Calculated properties

We ran DFT (r2SCAN) on an O atom (bonded to 1 In and 3 Zn; 3.30 Å from the defect) at interstitial H (charge -1; as a hydroxyl; nearest metals Zn at 2.3 Å, Zn at 2.4 Å, Zn at 2.5 Å, Zn at 2.7 Å and Zn at 2.9 Å) in a-In-Zn-O (cation ratio In:Zn = 1:3) (remark: not checked against measurements; a learned potential made the glass; it may ionize in a larger cell; metals trap two of the electrons, and in HSE06 such forms are almost never as stable as charge +1; includes a lasting rearrangement of the glass; without the cell's charged background, about 0.2 eV higher per unit of positive charge; with the core hole its sign may differ) and found that its initial-state O 1s core-level binding energy shift relative to the O average in the defect-free film is 0.14 eV and its ΔE$_{B}$(O 1s, initial state) with respect to the same site in the defect-free cell is -0.04 eV.

When an O atom (bonded to 2 In and 1 Ga; 2.58 Å from the defect) at interstitial H (charge -1; as H on metal; nearest metals Ga at 1.6 Å, In at 2.0 Å, Ga at 2.9 Å, Ga at 3.1 Å and Ga at 3.1 Å) in reduced-density amorphous InGaZnO$_{4}$ (ρ = 5.24 g cm⁻³) is calculated with DFT (r2SCAN) (remark: not checked against measurements; a learned potential made the glass; usually not the lowest form at this charge; without the cell's charged background, about 0.2 eV higher per unit of positive charge; with the core hole its sign may differ), the initial-state O 1s core-level binding energy shift relative to the O average in the defect-free film is -0.35 eV and the ΔE$_{B}$(O 1s, initial state) with respect to the same site in the defect-free cell is -0.34 eV.

We ran DFT (r2SCAN) on an O atom (bonded to 1 In, 1 Ga and 1 Zn; 3.81 Å from the defect) at interstitial H (charge -1; as a hydroxyl; nearest metals Zn at 2.5 Å, In at 2.6 Å, Zn at 2.6 Å, Zn at 2.9 Å and Zn at 3.0 Å) in amorphous indium gallium zinc oxide with an atomic ratio of In:Ga:Zn = 1:1:2 (remark: not checked against measurements; a learned potential made the glass; it may ionize in a larger cell; metals trap two of the electrons, and in HSE06 such forms are almost never as stable as charge +1; includes a lasting rearrangement of the glass; without the cell's charged background, about 0.2 eV higher per unit of positive charge; with the core hole its sign may differ) and found that its initial-state O 1s core-level binding energy shift relative to the O average in the defect-free film is -0.18 eV and its ΔE$_{B}$(O 1s, initial state) with respect to the same site in the defect-free cell is 0.02 eV.

When an O atom (bonded to 2 In and 2 Ga; 2.51 Å from the defect) at an O vacancy holding one H (charge -1; as H on metal; the missing O was bonded to 1 In and 3 Ga; nearest metals In at 2.0 Å, Ga at 2.1 Å, Ga at 2.2 Å, Ga at 2.4 Å and Ga at 3.2 Å) in amorphous In-Ga oxide (In:Ga = 1:2) is calculated with DFT (r2SCAN) (remark: not checked against measurements; a learned potential made the glass; metals trap two of the electrons, and in HSE06 such forms are almost never as stable as charge +1; without the cell's charged background, about 0.2 eV higher per unit of positive charge; with the core hole its sign may differ), the initial-state O 1s core-level binding energy shift relative to the O average in the defect-free film is 0.62 eV and the ΔE$_{B}$(O 1s, initial state) with respect to the same site in the defect-free cell is 0.36 eV.

When an O atom (neighbours Ga at 1.80 Å (which has 4 O), In at 2.14 Å (6 O), In at 2.22 Å (6 O)) in a-In-Ga-O (cation ratio In:Ga = 1:1) (defect-free, quenched sample 4) is calculated with DFT (r2SCAN) (remark: not checked against measurements; a learned potential made the glass), the initial-state O 1s core-level binding energy shift relative to the O average in the defect-free film is -0.63 eV.

When an O atom (bonded to 1 In and 3 Zn; 2.67 Å from the defect) at an O vacancy (charge +2; the missing O was bonded to 1 In and 3 Zn; nearest metals Zn at 2.2 Å, Zn at 2.6 Å, In at 2.7 Å, Zn at 2.7 Å and Zn at 3.3 Å) in amorphous In-Ga-Zn oxide (In:Ga:Zn = 3:1:1) is calculated with DFT (r2SCAN) (remark: not checked against measurements; a learned potential made the glass; without the cell's charged background, about 0.2 eV higher per unit of positive charge; with the core hole its sign may differ), the initial-state O 1s core-level binding energy shift relative to the O average in the defect-free film is 0.15 eV and the ΔE$_{B}$(O 1s, initial state) with respect to the same site in the defect-free cell is 0.33 eV.

We ran DFT (r2SCAN) on an O atom (bonded to 2 In and 2 Zn; 3.74 Å from the defect) at an O vacancy (charge +2; the missing O was bonded to 3 In; nearest metals In at 1.9 Å, In at 2.1 Å, In at 2.6 Å, Zn at 2.9 Å and Zn at 3.3 Å) in amorphous In-Zn oxide (In:Zn = 1:1) (remark: not checked against measurements; a learned potential made the glass; without the cell's charged background, about 0.2 eV higher per unit of positive charge; with the core hole its sign may differ) and found that its initial-state O 1s core-level binding energy shift relative to the O average in the defect-free film is 0.27 eV and its ΔE$_{B}$(O 1s, initial state) with respect to the same site in the defect-free cell is -0.03 eV.

We ran DFT (r2SCAN) on an O atom (bonded to 1 Ga and 3 Zn; 3.12 Å from the defect) at interstitial H (charge -1; as H on metal; nearest metals Zn at 1.6 Å, Zn at 1.7 Å, Zn at 2.2 Å, Zn at 2.8 Å and Zn at 3.2 Å) in a-Ga-Zn-O (cation ratio Ga:Zn = 1:5) (remark: not checked against measurements; a learned potential made the glass; usually not the lowest form at this charge; includes a lasting rearrangement of the glass; without the cell's charged background, about 0.2 eV higher per unit of positive charge; with the core hole its sign may differ) and found that its initial-state O 1s core-level binding energy shift relative to the O average in the defect-free film is 0.00 eV and its ΔE$_{B}$(O 1s, initial state) with respect to the same site in the defect-free cell is -0.06 eV.

We ran DFT (r2SCAN) on an O atom (bonded to 2 In and 1 Zn; to 3 In and 1 Zn without the defect; 3.14 Å from the defect) at interstitial H (charge -1; as H on metal; nearest metals Zn at 1.6 Å, In at 2.1 Å, Zn at 2.5 Å, Ga at 2.5 Å and Zn at 3.2 Å) in amorphous indium gallium zinc oxide with an atomic ratio of In:Ga:Zn = 2:1:2 (remark: not checked against measurements; a learned potential made the glass; usually not the lowest form at this charge; includes a lasting rearrangement of the glass; without the cell's charged background, about 0.2 eV higher per unit of positive charge; with the core hole its sign may differ) and found that its initial-state O 1s core-level binding energy shift relative to the O average in the defect-free film is -0.61 eV and its ΔE$_{B}$(O 1s, initial state) with respect to the same site in the defect-free cell is -0.27 eV.

We ran DFT (r2SCAN) on an O atom (bonded to 4 In; to 3 In without the defect; 3.73 Å from the defect) at an O vacancy (charge 0; the missing O was bonded to 3 In; nearest metals In at 1.8 Å, In at 1.8 Å, In at 3.0 Å, In at 3.2 Å and In at 3.5 Å) in amorphous In-Ga-Zn oxide (In:Ga:Zn = 10:1:1) (remark: not checked against measurements; a learned potential made the glass; with the core hole its sign may differ) and found that its initial-state O 1s core-level binding energy shift relative to the O average in the defect-free film is -0.18 eV and its ΔE$_{B}$(O 1s, initial state) with respect to the same site in the defect-free cell is -0.10 eV.

When an O atom (bonded to 2 In and 2 Zn; 2.90 Å from the defect) at interstitial H (charge -1; as H on metal; nearest metals In at 1.7 Å, Ga at 2.5 Å, Ga at 2.6 Å, Zn at 3.2 Å and Ga at 3.3 Å) in amorphous indium gallium zinc oxide with an atomic ratio of In:Ga:Zn = 2:2:1 is calculated with DFT (r2SCAN) (remark: not checked against measurements; a learned potential made the glass; usually not the lowest form at this charge; includes a lasting rearrangement of the glass; without the cell's charged background, about 0.2 eV higher per unit of positive charge; with the core hole its sign may differ), the initial-state O 1s core-level binding energy shift relative to the O average in the defect-free film is 0.08 eV and the ΔE$_{B}$(O 1s, initial state) with respect to the same site in the defect-free cell is -0.21 eV.

When an O atom (bonded to 3 In; 3.96 Å from the defect) at an O vacancy holding one H (charge -1; as H on metal; the missing O was bonded to 2 In and 2 Ga; nearest metals Ga at 1.8 Å, Ga at 2.2 Å, In at 2.3 Å, In at 2.3 Å and Ga at 3.4 Å) in amorphous In-Ga-Zn oxide (In:Ga:Zn = 4:1:1) is calculated with DFT (r2SCAN) (remark: not checked against measurements; a learned potential made the glass; the structure isn't a minimum in HSE06; it may ionize in a larger cell; metals trap two of the electrons, and in HSE06 such forms are almost never as stable as charge +1; without the cell's charged background, about 0.2 eV higher per unit of positive charge; with the core hole its sign may differ), the initial-state O 1s core-level binding energy shift relative to the O average in the defect-free film is -0.44 eV and the ΔE$_{B}$(O 1s, initial state) with respect to the same site in the defect-free cell is -0.04 eV.

We ran DFT (r2SCAN) on an O atom (bonded to 1 In, 1 Ga and 2 Zn; 3.00 Å from the defect) at an O vacancy holding one H (charge +1; as H on metal; the missing O was bonded to 1 In and 3 Zn; nearest metals Zn at 1.7 Å, Zn at 1.9 Å, In at 2.2 Å, Zn at 2.5 Å and Ga at 3.6 Å) in amorphous indium gallium zinc oxide with an atomic ratio of In:Ga:Zn = 1:1:4 (remark: not checked against measurements; a learned potential made the glass; without the cell's charged background, about 0.2 eV higher per unit of positive charge; with the core hole its sign may differ) and found that its initial-state O 1s core-level binding energy shift relative to the O average in the defect-free film is 0.23 eV and its ΔE$_{B}$(O 1s, initial state) with respect to the same site in the defect-free cell is 0.29 eV.

We ran DFT (r2SCAN) on an O atom (bonded to 2 In and 1 Zn; 3.18 Å from the defect) at interstitial H (charge -1; as H on metal; nearest metals Zn at 1.7 Å, Zn at 1.7 Å, In at 3.0 Å, In at 3.2 Å and Ga at 3.3 Å) in amorphous indium gallium zinc oxide with an atomic ratio of In:Ga:Zn = 3:1:2 (remark: not checked against measurements; a learned potential made the glass; the structure isn't a minimum in HSE06; usually not the lowest form at this charge; includes a lasting rearrangement of the glass; without the cell's charged background, about 0.2 eV higher per unit of positive charge; with the core hole its sign may differ) and found that its initial-state O 1s core-level binding energy shift relative to the O average in the defect-free film is -1.07 eV and its ΔE$_{B}$(O 1s, initial state) with respect to the same site in the defect-free cell is -0.36 eV.

When an O atom (bonded to 2 In and 2 Zn; 2.57 Å from the defect) at an O vacancy (charge +2; the missing O was bonded to 4 In; nearest metals In at 2.1 Å, In at 2.2 Å, In at 2.4 Å, In at 2.8 Å and Zn at 3.0 Å) in a-In-Zn-O (cation ratio In:Zn = 1:2) is calculated with DFT (r2SCAN) (remark: not checked against measurements; a learned potential made the glass; includes a lasting rearrangement of the glass; without the cell's charged background, about 0.2 eV higher per unit of positive charge; with the core hole its sign may differ), the initial-state O 1s core-level binding energy shift relative to the O average in the defect-free film is 0.19 eV and the ΔE$_{B}$(O 1s, initial state) with respect to the same site in the defect-free cell is 0.45 eV.

When an O atom (bonded to 3 In; 2.83 Å from the defect) at an O vacancy holding one H (charge +1; as H on metal; the missing O was bonded to 3 In and 1 Ga; nearest metals Ga at 2.1 Å, In at 2.2 Å, In at 2.3 Å, In at 2.6 Å and Zn at 3.6 Å) in amorphous In-Ga-Zn oxide (In:Ga:Zn = 3:2:1) is calculated with DFT (r2SCAN) (remark: not checked against measurements; a learned potential made the glass; without the cell's charged background, about 0.2 eV higher per unit of positive charge; with the core hole its sign may differ), the initial-state O 1s core-level binding energy shift relative to the O average in the defect-free film is 0.04 eV and the ΔE$_{B}$(O 1s, initial state) with respect to the same site in the defect-free cell is 0.18 eV.

We ran DFT (r2SCAN) on an O atom (bonded to 1 In and 3 Zn; 3.41 Å from the defect) at interstitial H (charge +1; as a hydroxyl; nearest metals Zn at 2.3 Å, Zn at 2.6 Å, Zn at 2.7 Å, In at 2.8 Å and In at 2.8 Å) in amorphous indium gallium zinc oxide with an atomic ratio of In:Ga:Zn = 4:2:3 (remark: not checked against measurements; a learned potential made the glass; without the cell's charged background, about 0.2 eV higher per unit of positive charge; with the core hole its sign may differ) and found that its initial-state O 1s core-level binding energy shift relative to the O average in the defect-free film is -0.36 eV and its ΔE$_{B}$(O 1s, initial state) with respect to the same site in the defect-free cell is 0.15 eV.

We ran DFT (r2SCAN) on an O atom (bonded to 1 In, 1 Ga and 1 Zn; 2.90 Å from the defect) at an O vacancy holding one H (charge -1; as H on metal; the missing O was bonded to 2 In, 1 Ga and 1 Zn; nearest metals Ga at 1.8 Å, In at 1.9 Å, Zn at 2.6 Å, In at 3.0 Å and Ga at 3.6 Å) in amorphous indium gallium zinc oxide with an atomic ratio of In:Ga:Zn = 1:3:2 (remark: not checked against measurements; a learned potential made the glass; it may ionize in a larger cell; metals trap two of the electrons, and in HSE06 such forms are almost never as stable as charge +1; without the cell's charged background, about 0.2 eV higher per unit of positive charge; with the core hole its sign may differ) and found that its initial-state O 1s core-level binding energy shift relative to the O average in the defect-free film is 0.22 eV and its ΔE$_{B}$(O 1s, initial state) with respect to the same site in the defect-free cell is 0.20 eV.

We ran DFT (r2SCAN) on an O atom (bonded to 1 In, 1 Ga and 1 Zn; 2.66 Å from the defect) at interstitial H (charge -1; as H on metal; nearest metals In at 1.8 Å, Ga at 2.6 Å, Zn at 2.7 Å, Zn at 2.7 Å and In at 2.7 Å) in amorphous indium gallium zinc oxide with an atomic ratio of In:Ga:Zn = 2:1:1 (remark: not checked against measurements; a learned potential made the glass; usually not the lowest form at this charge; includes a lasting rearrangement of the glass; without the cell's charged background, about 0.2 eV higher per unit of positive charge; with the core hole its sign may differ) and found that its initial-state O 1s core-level binding energy shift relative to the O average in the defect-free film is 0.16 eV and its ΔE$_{B}$(O 1s, initial state) with respect to the same site in the defect-free cell is -0.12 eV.

When an O atom (bonded to 4 Zn; 3.44 Å from the defect) at interstitial H (charge -1; as H on metal; nearest metals Zn at 1.7 Å, Zn at 1.9 Å, Zn at 2.3 Å, Zn at 2.6 Å and Zn at 3.1 Å) in a-In-Zn-O (cation ratio In:Zn = 1:5) is calculated with DFT (r2SCAN) (remark: not checked against measurements; a learned potential made the glass; usually not the lowest form at this charge; without the cell's charged background, about 0.2 eV higher per unit of positive charge; with the core hole its sign may differ), the initial-state O 1s core-level binding energy shift relative to the O average in the defect-free film is 0.06 eV and the ΔE$_{B}$(O 1s, initial state) with respect to the same site in the defect-free cell is -0.05 eV.

We ran DFT (r2SCAN) on an O atom (neighbours Zn at 2.00 Å (which has 4 O), In at 2.13 Å (5 O), Zn at 2.14 Å (4 O), Zn at 2.14 Å (5 O); 2.81 Å from the defect) at an O vacancy holding one H (charge +1; as H on metal; the missing O was bonded to 2 In and 1 Zn; nearest metals Zn at 1.8 Å, In at 2.0 Å, In at 2.3 Å, In at 3.3 Å and Zn at 3.5 Å) in amorphous In-Ga-Zn oxide (In:Ga:Zn = 2:1:3) (remark: not checked against measurements; a learned potential made the glass; without the cell's charged background, about 0.2 eV higher per unit of positive charge; with the core hole its sign may differ) and found that its initial-state O 1s core-level binding energy shift relative to the O average in the defect-free film is 0.05 eV and its ΔE$_{B}$(O 1s, initial state) with respect to the same site in the defect-free cell is 0.29 eV.

When an O atom (bonded to 1 In and 2 Zn; 2.65 Å from the defect) at interstitial H (charge -1; as a hydroxyl; nearest metals Zn at 2.4 Å, Zn at 2.5 Å, In at 2.7 Å, In at 2.7 Å and In at 3.5 Å) in amorphous In-Zn oxide (In:Zn = 5:1) is calculated with DFT (r2SCAN) (remark: not checked against measurements; a learned potential made the glass; it may ionize in a larger cell; metals trap two of the electrons, and in HSE06 such forms are almost never as stable as charge +1; includes a lasting rearrangement of the glass; without the cell's charged background, about 0.2 eV higher per unit of positive charge; with the core hole its sign may differ), the initial-state O 1s core-level binding energy shift relative to the O average in the defect-free film is -0.28 eV and the ΔE$_{B}$(O 1s, initial state) with respect to the same site in the defect-free cell is 0.14 eV.

We ran DFT (r2SCAN) on an O atom (neighbours Ga at 1.88 Å (which has 5 O), Ga at 1.92 Å (5 O), Ga at 1.96 Å (5 O)) in Ga$_{2}$O$_{3}$ (amorphous) (defect-free, quenched sample 4) (remark: not checked against measurements; a learned potential made the glass) and found that its initial-state O 1s core-level binding energy shift relative to the O average in the defect-free film is -0.42 eV.

We ran DFT (r2SCAN) on an O atom (bonded to 3 Ga; 3.19 Å from the defect) at interstitial H (charge -1; as a hydroxyl; nearest metals Ga at 2.5 Å, Ga at 2.5 Å, Zn at 2.9 Å, Ga at 3.0 Å and Ga at 3.2 Å) in amorphous Ga-Zn oxide (Ga:Zn = 2:1) (remark: not checked against measurements; a learned potential made the glass; metals trap two of the electrons, and in HSE06 such forms are almost never as stable as charge +1; includes a lasting rearrangement of the glass; without the cell's charged background, about 0.2 eV higher per unit of positive charge; with the core hole its sign may differ) and found that its initial-state O 1s core-level binding energy shift relative to the O average in the defect-free film is 0.17 eV and its ΔE$_{B}$(O 1s, initial state) with respect to the same site in the defect-free cell is 0.10 eV.